CsCuF3 (P4/mbm), (100) surface, 6.4 Å film / EV93 / net magnetization 0.06 μ_B/atom
Ca3Zn (Pnma), (100) face, 7.9 Å film / HSE06 / electronic DOS in a window of about ±0.2 eV centered on the Fermi energy 0.827 states/eV per atom
Cd3HgS2Se2 (R3m), (11-20) face, 10.5 Å film / PET-MAD-S 1.6+D3(BJ) (machine-learned potential) / surface formation energy 0.46 J/m²
Hf2IrSi2 (C2/m), silicon-site aluminum (Al_Si), 1 in 12 / PBEsol / electronic DOS in a window of about ±0.4 eV centered on the Fermi energy 0.353 states/eV per atom
pyrite-type rhodium(IV) oxide, (110) face, 3.4 Å film / mBEEF (remark: doubtful: it includes the strain energy of another functional's geometry) / surface formation energy 1.37 J/m²
LaScCu4 (P6/mmm), neutral scandium-on-lanthanum antisite defect (Sc_La), 24-atom cell, from the pure elements / r²SCAN+SOC (remark: doubtful: it includes the strain energy of another functional's geometry) / E_form 0.66 eV
HfFeGe (P4/nmm), neutral hafnium self-interstitial (Hf_i), 24-atom cell / LDA (remark: doubtful: the average over energy may be far from the value at the Fermi level itself, and can even change the other way) / electronic DOS in a window of about ±0.4 eV centered on the Fermi energy 0.676 states/eV per atom
Ti2FeRh5B2 (P4/mbm), neutral Ti vacancy, 40-atom cell / r2SCAN / average displacement of first-nearest-neighbor atoms away from the defect site 0.004 Å / maximum host-atom displacement Δr_max 0.090 Å
Pb5S2Te3 (C2/m) / HSE06 / calculated largest Eg near the Fermi energy 1.007 eV / calculated energy of the lowest unoccupied state relative to the highest occupied state 1.007 eV
hexagonal perovskite barium nickel trioxide, nickel-site manganese (Mn_Ni), 1 in 12 / PBEsol+DMFT / largest paramagnetic-state d-shell local moment at long times 2.846 μ_B / largest equal-time local magnetic moment of any d shell 3.075 μ_B
Mg5Pt3 (I4/mcm), (101) face, 9.4 Å film / HSE06 / electron work function 3.63 eV
In6TeS2Se3 (Cm) / PET-OMAD-S+D3(BJ) (machine-learned potential) / bulk modulus K 33 GPa
BaPtSi3 (I4mm), (100) face, 8.8 Å film / PBEsol / electron work function 3.71 eV
Ba2Pd4SbBi3 (C222), palladium-site platinum (Pt_Pd) (site 2 of 3), 1 in 12 / HSE06 / electronic DOS in a window of about ±0.4 eV centered on the Fermi energy 0.433 states/eV per atom
Pb3S2Se (P4/mmm), neutral lead-site vacancy (V_Pb) (next to 6 S), 24-atom cell / r2SCAN / average displacement of first-nearest-neighbor atoms away from the defect site 0.034 Å / maximum host-atom displacement Δr_max 0.234 Å
MnAu2Al (P4/mmm), neutral Mn vacancy, 32-atom cell / HSE06 (remark: not the ground state) / electronic DOS in a window of about ±0.4 eV centered on the Fermi energy 0.300 states/eV per atom / spin polarization around the Fermi energy -21.14 % / total spin moment ms of the cell 31.14 μ_B / highest spin moment of any atom 4.484 μ_B
MgCN2 (magnesium carbodiimide) (P63/mmc), (11-20) face, 4.9 Å film / HSEsol (remark: doubtful: it includes the strain energy of another functional's geometry) / surface formation energy 0.86 J/m²
1T-tantalum disulphide (P-3m1), tantalum-site tin (Sn_Ta), 1 in 18 / PET-OMat-S (machine-learned potential) (remark: doubtful: it includes the strain energy of another functional's geometry) / substitution energy 2.66 eV
Cu2HgGeSe2Te2 (Fmm2), (110) face, 8.9 Å film / r²SCAN+SOC (remark: doubtful: the gap is so narrow that the bands may be crossed or inverted) / calculated Eg 0.06 eV
PdNiGe (P4/nmm), germanium-site silicon (Si_Ge), 1 in 8 / HSE06 / substitution energy -0.57 eV
CaV2O5 (P21/m), Bi substituting for Ca, 1 in 4 / rev-vdW-DF2 / calculated largest Eg near the Fermi energy 0.368 eV / calculated energy of the lowest unoccupied state relative to the highest occupied state 0.000 eV
PtBr2I2 (C2/m), bromine-site tellurium (Te_Br), 1 in 10 / r²SCAN0 / total spin moment ms of the cell 1 μ_B / highest spin moment of any atom 0.649 μ_B
RhNiCu2 (I-4m2), (100) face, 3.6 Å film / PBEsol / net magnetization 0.23 μ_B/atom
Ca2ZnO3 (Cmc21) / r2SCAN / E_f -2.59 eV per atom